DFT results

Within PBEsol, a 4-atom tantalum nucleus on the surface of monolayer MoS$_{2}$ (best structure from the search, no reaction with the substrate) (remark: the same calculation in r2SCAN+rVV10 missed its lab check; rests on an intact structure that is metastable against reacting with the surface) is found to have an energy per atom to break the cluster up completely into isolated adatoms on the surface of 2.46 eV, an energy to remove one atom from the cluster as an isolated adatom of 3.36 eV, a formation energy per atom relative to the bulk metal of 2.81 eV and an E$_{bind}$ per atom, free-atom reference (positive = stable) of 6.13 eV. Within rev-vdW-DF2, CH$_{2}$CHCHCH$_{2}$_ads on rhodium (111) is found to have an adsorption zero-point energy difference, adsorbed minus free state of 0.04 eV, a q$_{ads}$ (Bader) of -0.07 e, a work function change upon adsorption at one adsorbate per 1.01 nm² of -0.81 eV and a highest harmonic vibrational frequency of the adsorbate of 3091 1/cm. Within CCSD(T)//ωB97X-D3(BJ), the gas-phase dissociative electron attachment e⁻ + Co(allyl) → Co⁻ + allyl (remark: not checked against measurements) is found to have a thermochemical threshold at 0 K of 1.10 eV. B2 LuPd was studied in r²SCAN (remark: not checked against measurements), where its Lu s-state weight in the summed PDOS at E$_{F}$ equals 9 %, its percentage Lu p character of the projected density of states at the Fermi level equals 4 %, its Lu d-state weight in the summed PDOS at E$_{F}$ equals 55 %, its Pd s-state weight in the summed PDOS at E$_{F}$ equals 5 %, its percentage Pd p character of the projected density of states at the Fermi level equals 7 % and its Pd d-state weight in the summed PDOS at E$_{F}$ equals 19 %. Within r²SCAN, substitutional C on the N site at the maximum of the generalized stacking fault energy (GSFE) curve for 1/2[1$\bar{1}$0] slip on the (110) plane in NTi in Fm$\bar{3}$m is found to have a QTAIM charge of C in the site adjacent to the fault plane of -1.86 e, a nearest-neighbor distance of C on the site nearest the fault plane of 1.998 Å, a carbon Bader net charge away from the fault (bulk-like site) of -1.98 e, a shortest bond length of C in the bulk-like region away from the fault of 2.09 Å and a V$_{rel}$ (far from the fault) of 1.2 Å3. the reaction AlH(iPr-amd)* → AlH* + iPr-amd* on Cu(111) (iPr-amd: N,N'-diisopropylacetamidinate) was studied in optB88-vdW//rev-vdW-DF2 (remark: this method puts whole depositions too far uphill), where its ΔE$_{rxn}$ (species adsorbed separately) equals 1.49 eV. gaseous RhO3 (name: rhodium trioxide) was studied in ωB97M-V//ωB97X-D3(BJ) (remark: not checked against measurements; the double hybrid and the other functionals disagree; spin-contaminated), where its vertical first electron affinity equals 3.70 eV, its adiabatic electron affinity (AEA) equals 3.79 eV and its vertical photodetachment energy of the anion equals 3.90 eV. dissociative electron attachment to gas-phase SiOCl(OH) yielding SiCl(OH)⁻ + O was studied in B2GP-PLYP-D3(BJ)//ωB97X-D3(BJ) (remark: not checked against measurements), where its thermochemical threshold at 0 K equals 5.14 eV. Within r²SCAN, diffusion of interstitial oxygen in Si$_{2}$Ti in Cmcm (highest-lying saddle-point configuration for oxygen migration in the [001] direction, with 3 Si and 1 Ti beside the migrating atom) is found to have a minimum O-Si distance of 1.68 Å, a minimum O-Ti distance of 2.02 Å, an O offset from the nearest ideal Si position of 1.12 Å and a jump length of O of 1.34 Å. Within HSE06 on r²SCAN geometries, an O atom (bonded to 4 In; 3.93 Å from the defect) at an O vacancy (charge 0; the missing O was bonded to 4 In; nearest metals In at 2.0 Å, In at 2.1 Å, In at 2.3 Å, In at 2.4 Å and In at 3.5 Å) in In-Zn-O in the amorphous phase (In:Zn at. ratio 5:1) (remark: such values missed their lab check; a learned potential made the glass; it may ionize in a larger cell) is found to have a ¹⁷O quadrupole coupling constant (C_Q) of 2.91 MHz. vacant O site near the boundary between non-crystalline ZrO$_{2}$ and non-crystalline SiO$_{2}$ (interface 1, depth 0.3 Å into a-ZrO$_{2}$, CN(Si) = 1, CN(Zr) = 1, Fermi energy at the a-ZrO$_{2}$ VBM, molecular O$_{2}$ as reference) was studied in HSE06 (remark: one site in one model; a lower structure may be missing; not checked against measurements), where its formation energy of the defect with charge q = +2 equals -1.19 eV. the hydrogen interstitial (H_i) in the vicinity of the Al$_{2}$O$_{3}$–4H-SiC(0001) interface (5.2 Å into the 4H-SiC from interface 1, the Si face, (0001), of 4H-SiC against Al2O3, bonded to 1 C + 1 Si at charge +1, bonded to 4 Si at charge -1) was studied in r²SCAN (remark: one site in one model; the same calculation in HSE06 missed its lab check), where its Fermi level above the 4H-SiC VBM at which charge states +1 and -1 have equal formation energy equals 1.38 eV. The 90 O atoms in amorphous In-Zn oxide (In:Zn = 1:1) (defect-free, quenched sample 3) was studied in LAK on r²SCAN geometries (remark: such values missed their lab check; a learned potential made the glass), where its mean abs(C_Q) of O-17 over all sites equals 2.36 MHz, its mean oxygen-17 quadrupolar coupling magnitude C_Q for the 8 atoms with 3 metal nearest neighbours equals 3.24 MHz, its mean oxygen-17 quadrupolar coupling magnitude C_Q for the 79 atoms with 4 metal nearest neighbours equals 2.25 MHz and its mean oxygen-17 quadrupolar coupling magnitude C_Q for the 3 atoms with 5 metal nearest neighbours equals 3.09 MHz. Trimethylaluminium adsorbed on a full inhibitor layer of acetic acid (bound by AcOH + OH* → C2H3O2* + H2O; 5.4 per nm²) on amorphous Al$_{2}$O$_{3}$ with 7.2 OH/nm² (A = 1.11 nm², P = 10 Pa) was studied in transition-state theory on HSE06-D3(BJ)//r²SCAN+rVV10 (remark: not checked against measurements; one patch of a glass that a learned potential made; the reference layer relaxed to a lower form; the slab has a lower form; with estimated vibrations), where its log10 of the equilibrium fractional coverage by the intact molecule at 250 °C, ignoring reactions equals -2.5. hydrogen interstitial defect in amorphous In-Ga-Zn oxide of metal composition In:Ga:Zn = 3:2:1 was studied in r²SCAN (remark: a learned potential made the glass; not checked against measurements), where its standard deviation over sites of the lowest single-hop barrier for proton transfer to another O, charge +1 equals 0.27 eV. Within r²SCAN+rVV10 with HSE06 band edges, fluorine on the selenium site in 3R-InSe (substitutional site 3a, coordination number 3 with In ligands, mean bond length at the site 2.65 Å) (remark: this method missed its lab check on levels) is found to have a zero-phonon transition energy for hole capture by the q = -1 defect of 0.78 eV, a reorganisation energy λ for hole capture by a centre of charge -1 of 0.30 eV, an average vibrational quantum for hole capture by a center of charge -1 of 15 meV, a lower bound on the Huang–Rhys factor S for hole capture in charge state -1 of 19.2, a classical activation barrier to radiationless hole capture at a centre of charge -1 of 0.20 eV and a photoluminescence linewidth at 300 K for recombination of a valence-band hole with the defect in charge state -1 of 0.30 eV. the aqueous reaction of H$_{2}$SO$_{4}$ with Si(NHSiH$_{3}$)$_{2}$(OH)–NHSiH$_{3}$ (a molecular model of silicon nitride) to cleave the Si–N linkage (3 more waters included explicitly, 1 mol dm⁻³ etchant with its components already associated, proceeds associatively) was studied in r²SCAN-D4/SMD//B3LYP-D4 (remark: this method missed its lab check), where its G(reactant complex) − G(separated reactants) at 25 °C equals 0.8 kJ mol⁻¹, its relative Gibbs energy of TS1 (Si-O formation, 25 °C, separated reactants taken as zero) equals 24.3 kJ mol⁻¹, its Gibbs free energy at 25 °C of adduct intermediate Int1 referenced to the infinitely separated reactants equals 9.4 kJ mol⁻¹, its ΔG(separated reactants → adduct Int2) at 25 °C equals 8.8 kJ mol⁻¹, its TS2 free energy referenced to the free reactants (H-transfer step, T = 25 °C) equals 7.3 kJ mol⁻¹ and its Gibbs energy ΔG at 25 °C of the third intermediate (an adduct) referenced to infinitely separated reactants equals -6.4 kJ mol⁻¹. The reaction HfCl4 → HfCl3* + Cl* at a full inhibitor layer of acetic acid (bound by AcOH → C2H3O2* + ½ H2; 6.8 per nm²) on clean Co(0001) (in-plane cell area 1.47 nm²) was studied in r²SCAN+rVV10 (remark: not checked against measurements; from a constrained structure, not a true saddle; the inhibitors move aside, over an unknown barrier; the top may be a constrained point on the way into the layer), where its apparent barrier (transition state vs. separated reactants) equals 0.09 eV and its ΔE‡ shift of the TS level by the inhibitor (inhibited − uninhibited, best site on each) equals 2.16 eV. Within r²SCAN, an additional H atom in a-TaN (mean over cells, at the highest saddle of the easiest endless path) (remark: a learned potential made the glass) is found to have a distance from H to the nearest host atom of 1.62 Å and a coordination number of H of 3. A Ga atom (bonded to 4 O; 3.12 Å from the defect) at an O vacancy holding one H (charge +1; as H on metal; the missing O was bonded to 2 In and 1 Zn; nearest metals Zn at 2.1 Å, In at 2.1 Å, In at 2.1 Å, Ga at 3.0 Å and Zn at 3.5 Å) in amorphous InGaZnO4 (cooled at 3 K/ps) was studied in r²SCAN (remark: not checked against measurements; a learned potential made the glass; without the cell's charged background, about 0.2 eV higher per unit of positive charge; with the core hole its sign may differ), where its initial-state chemical shift of the Ga 1s binding energy from its mean in the defect-free film equals 0.42 eV and its initial-state Ga 1s core-level shift (CLS) from the same atom's binding energy in the pristine structure equals 0.42 eV. Within HSE06 ΔSCF on r²SCAN geometries, an In atom (neighbours O at 2.03, 2.17, 2.26 and 2.32 Å; H at 1.76 Å; nearest metal Zn at 3.38 Å; 1.76 Å from the defect) at an O vacancy holding one H (charge -1; as H on metal; the missing O was bonded to 2 In, 1 Ga and 1 Zn; nearest metals In at 2.0 Å, Zn at 2.0 Å, Ga at 2.5 Å, In at 2.6 Å and Zn at 3.1 Å) in amorphous In-Ga-Zn oxide (In:Ga:Zn = 1:3:6) (remark: not checked against measurements; a learned potential made the glass; the structure isn't a minimum in HSE06; metals trap two of the electrons, and in HSE06 such forms are almost never as stable as charge +1; includes a lasting rearrangement of the glass; without the cell's charged background, about 0.2 eV higher per unit of positive charge) is found to have an In 3d core-level binding energy shift relative to the In average in the defect-free film of 0.11 eV. Within PBEsol ΔSCF on r²SCAN+rVV10 geometries, a C atom (in C4H10Al; bonded to 2 H, C and Al; one of 2 alike) of reacted AlEt3 (split into C4H10Al (on O) and C2H5 (on Si)) on dried amorphous SiO2, with strained, exposed Si and 1.4 free OH per nm² (coverage 0.69 per nm²) (remark: its lab check passed, but had no case like this; one small patch, and a learned potential made the glass; the surface is metastable, as it has a lower form; other products may be lower) is found to have a C 1s core ionization energy (relative to the vacuum level of the surface with no adsorbate, calibrated using one experimental peak) of 289.25 eV. Within LAK + Boltzmann transport with a constant relaxation time, Au$_{2}$Ca$_{5}$ in C2/c (r²SCAN geometry, b < c < a setting) (remark: the same calculation in r2SCAN missed its lab check on Hall coefficients for a constant mean free path; the mean Hall coefficient's sign depends on the scattering that is assumed) is found to have a directional mean of the ordinary Hall coefficient for ω$_{cτ}$ ≪ 1 at 295 K (R$_{H}$ < 0 for electrons) of -0.896 ×10⁻¹⁰ m³/C. one C atom on free-standing monolayer 1H-WS2 with one S vacancy in the upper face (where it lands from above) was studied in r²SCAN+rVV10, where its max. harmonic vib. freq. of the guest (frozen host) equals 660 1/cm, its 2nd highest harmonic wavenumber of the guest with the sheet frozen equals 647 1/cm and its 3rd highest harmonic wavenumber of the guest with the sheet frozen equals 613 1/cm. Within ωB97X-D3(BJ), gaseous AsI⁺ (doublet, cation of: arsenic monoiodide) is found to have an E$_{ZPE}$ of 0.021 eV and a harmonic vibrational wavenumber of 346 1/cm. the reaction CCHOH* → CCHO* + H* on Ru(0001) was studied in harmonic transition-state theory on optB88-vdW//rev-vdW-DF2 (remark: the same calculation in rev-vdW-DF2 missed its lab check on barriers), where its log10 k$_{f}$(200 °C) in s⁻¹ equals 7.4, its log10 k$_{f}$(300 °C) in s⁻¹ equals 8.4, its log10 k$_{f}$(400 °C) in s⁻¹ equals 9.2 and its log10 of the reverse rate constant in s⁻¹ at 300 °C, per site at unit coverages equals 6.4. Within r²SCAN, an In atom (bonded to 5 O; 3.64 Å from the defect) at interstitial H (charge -1; as H on metal; nearest metals Zn at 1.6 Å, Ga at 1.8 Å, In at 3.0 Å, Zn at 3.5 Å and In at 3.5 Å) in amorphous In-Ga-Zn-O (In:Ga:Zn = 2:1:2) (remark: such values missed their lab check, which had only other elements; a learned potential made the glass; usually not the lowest form at this charge; includes a lasting rearrangement of the glass) is found to have a ¹¹⁵In C_Q of 286 MHz and an EFG asymmetry parameter η of 0.39. Within scalar-relativistic r²SCAN, an isolated pair of neutral Sn and Hf atoms (lowest electronic state found, classical scattering by the repulsive part of the potential, Sn striking Hf at rest, by laboratory energy) (remark: not checked against measurements) is found to have a nuclear stopping cross-section ε$_{n}$ at an incident energy of 167 eV of 442 eV Å², a nuclear stopping cross-section ε$_{n}$ at an incident energy of 500 eV of 849 eV Å², a nuclear stopping cross-section ε$_{n}$ at an incident energy of 1665 eV of 1620 eV Å² and a nuclear stopping cross-section ε$_{n}$ at an incident energy of 4995 eV of 2740 eV Å². Within HSE06 at r²SCAN's lattice, a complex of yttrium on the tin site and the hydrogen interstitial in α-OSn in P4/nmm (C_4v configuration, q = 0) is found to have a hydrogen–yttrium bond distance in the defect center of 2.062 Å. the gas-phase dissociation SiHMe⁺ → SiH + CH3⁺ was studied in ωB97M-V//ωB97X-D3(BJ) (remark: not checked against measurements), where its energy change on dissociation at 0 K equals 4.63 eV. wurtzite AlN with Sr on 12.5% of the cation sites and Ge on 12.5% of the cation sites (stress-free, one quasi-random Al36Sr6Ge6N48 cell) was studied in r²SCAN+rVV10, where its mean basal-plane Born effective charge of Al (⊥ c) equals 2.60 e, its average Born effective charge of Al along the c axis equals 2.70 e, its mean basal-plane Born effective charge of Ge (⊥ c) equals 3.06 e, its average Born effective charge of Ge along the c axis equals 3.17 e, its mean basal-plane Born effective charge of Sr (⊥ c) equals 2.27 e and its average Born effective charge of Sr along the c axis equals 2.25 e. Within r²SCAN+rVV10, wurtzite GaN with Mg on 4.17% of the cation sites and Hf on 4.17% of the cation sites (stress-free, one quasi-random Ga44Mg2Hf2N48 cell, uniform polarization reversal through the layered hexagonal structure) is found to have a mean anion displacement between the two polarization states, relative to the cations of 1.266 Å and an average effective charge carried by an anion during switching of -2.98 e.